Calculated properties

Within r2SCAN meta-GGA, PbZnSSe (P63mc) is found to have an energy of formation of -0.67 eV/atom.